[HSE06 hybrid DFT] Co3Pd [#139], (100) facet, 5.4 Å film: calculated band gap = 0.00 eV
[HSE06 hybrid DFT] Cd2HgS2Se [#44], (010) facet, 4.2 Å film: calculated band gap = 2.42 eV
[DFT-LDA] Pb5S3Te2 [#166], (010) facet, 8.7 Å film: calculated band gap = 1.04 eV
[r2SCAN meta-GGA] Cu2Si [#189], (10-10) facet, 21.9 Å film: calculated band gap = 0.00 eV
[HSE12s] CdGaSbTe [#160], (11-20) facet, 6.6 Å film: calculated band gap = 1.13 eV
[WC] L10 CoNi [P4/mmm], (110) surface, 6.9 Å film: calculated band gap = 0.00 eV
[SCAN+rVV10] FeAuSb4 [#14]: calculated band gap = 0.00 eV
[HSE06 hybrid DFT] AgCu2PSe4 [I-42m]: calculated band gap = 1.29 eV
[HSE12s] MgRuIn2 [#63]: calculated band gap = 0.00 eV
[HSE06 hybrid DFT] SrFe2ZrO6 [#31] (remark: not the ground state; doubtful): calculated band gap = 2.07 eV
[HSE06 hybrid DFT] AsTe [#225]: calculated band gap = 0.00 eV
[HSE06 hybrid DFT] CuZrF6 [C2/m] (remark: doubtful): calculated band gap = 4.43 eV
[DFT (PBEsol)] lapieite (CuNiSbS3), (010) facet, 3.7 Å film (remark: doubtful: the gap is so narrow that the bands may be crossed or inverted): calculated band gap = 0.07 eV
[DFT (PBEsol)] UAl4 [#74], (100) facet, 4.3 Å film (remark: not the ground state): calculated band gap = 0.00 eV
[DFT-LDA] TiCoNiCu [P4mm], (110) surface, 8.4 Å film: calculated band gap = 0.00 eV
[DFT (PBEsol)] Y4Ru3Ni, (100) film, about 7 Å thick ({110} on the underlying cubic axes): calculated band gap = 0.00 eV
[LAK] Al2OSe2 [#44]: calculated band gap = 3.98 eV
[GW (G0W0@r²SCAN)] KLi2SbSe4 [#121], (100) facet, 3.5 Å film: calculated band gap = 5.15 eV
[PBEsol+DMFT] LaFeAl4 [#51], (001) facet, 6.9 Å film: calculated band gap = 0.00 eV
[rev-vdW-DF2] Mg3IrCu2 [#164], (10-10) facet, 11.4 Å film: calculated band gap = 0.00 eV
[HSE06+D3(BJ)] NiV2Se6 [#12], sheet, 2 layers: calculated band gap = 0.00 eV
[HISS] L10 VRh, (110) facet, 15.3 Å film: calculated band gap = 0.00 eV
[HISS] TaSn3S4Se4 [#6], sheet, 3 layers: calculated band gap = 0.00 eV
[DFT (PBEsol)] GdCr2Si2 [#139], (100) facet, 5.7 Å film (remark: doubtful): calculated band gap = 0.00 eV